C4H6Mn2O6 (space group P21/c) was studied in r²SCAN+U+rVV10 and HSE06, where its electronic permittivity equals 2.70, its ionic permittivity equals 3.32, its refractive index equals 1.64, its birefringence equals 0.105, its reflectance below the gap equals 0.059 and its electronic polarisability equals 14.7 Å³ per formula unit.
Within DFT-r2SCAN, SrC2O4·H2O (space group P-1) (remark: has imaginary modes) is found to have an electronic permittivity of 2.37, a refractive index of 1.54, a birefringence of 0.159, a reflectance below the gap of 0.045, an electronic polarisability of 9.19 Å³ per formula unit and a highest polar longitudinal frequency of 3807 cm-1.
Within DFT-r2SCAN, KHSeO3 (space group P-1) is found to have an electronic permittivity of 2.71, an ionic permittivity of 3.69, a refractive index of 1.65, a birefringence of 0.071, a reflectance below the gap of 0.060 and an electronic polarisability of 7.42 Å³ per formula unit.
Na3CaMg3AlF14 (space group R-3m) was studied in DFT-r2SCAN, where its electronic permittivity equals 1.92, its ionic permittivity equals 5.22, its refractive index equals 1.38, its birefringence equals 0.006, its reflectance below the gap equals 0.026 and its electronic polarisability equals 14.5 Å³ per formula unit.
BaBi6O4(PO4)4 (space group P-1) was studied in DFT-HSE06, where its electronic permittivity equals 3.98, its refractive index equals 2.00, its birefringence equals 0.058, its reflectance below the gap equals 0.110 and its electronic polarisability equals 51.8 Å³ per formula unit.
hashemite (BaCrO4) was studied in DFT-r2SCAN (remark: has imaginary modes), where its electronic permittivity equals 3.44, its refractive index equals 1.86, its birefringence equals 0.008, its reflectance below the gap equals 0.090, its electronic polarisability equals 9.90 Å³ per formula unit and its highest polar longitudinal frequency equals 1015 cm-1. Experiment gives it a refractive index of 1.96 (hashemite, at 589 nm, orthorhombic).
Within DFT-HSE06, Ag2MnGeS4 (space group I-4) is found to have an electronic permittivity of 5.71, a refractive index of 2.39, a birefringence of 0.032, a reflectance below the gap of 0.168 and an electronic polarisability of 25.8 Å³ per formula unit.
Sr2GaTaO6 (space group I4/m) was studied in DFT-r2SCAN, where its electronic permittivity equals 4.17, its ionic permittivity equals 22.3, its refractive index equals 2.04, its birefringence equals 0.009, its reflectance below the gap equals 0.117 and its electronic polarisability equals 15.0 Å³ per formula unit.
Within DFT-HSE06, Bi6Cr2O15 (space group Ccc2) is found to have an electronic permittivity of 4.54, a refractive index of 2.13, a birefringence of 0.094, a reflectance below the gap of 0.130 and an electronic polarisability of 47.5 Å³ per formula unit.
Within DFT-HSE06, UO2(OH)2 (space group Cmce) is found to have an electronic permittivity of 3.49, a refractive index of 1.87, a birefringence of 0.042, a reflectance below the gap of 0.092 and an electronic polarisability of 7.95 Å³ per formula unit. Measurements on UO2(OH)2 (β, Pbca) find a refractive index of 1.78 (at 589 nm, greatest principal value).
LiScP2O7 (space group P21) was studied in DFT-r2SCAN, where its electronic permittivity equals 2.67, its ionic permittivity equals 4.22, its refractive index equals 1.63, its birefringence equals 0.037, its reflectance below the gap equals 0.058 and its electronic polarisability equals 11.8 Å³ per formula unit.
Within DFT-r2SCAN, SrNbSbO6 (space group P-31c) is found to have an electronic permittivity of 3.73, an ionic permittivity of 10.6, a refractive index of 1.93, a birefringence of 0.299, a reflectance below the gap of 0.101 and an electronic polarisability of 14.9 Å³ per formula unit.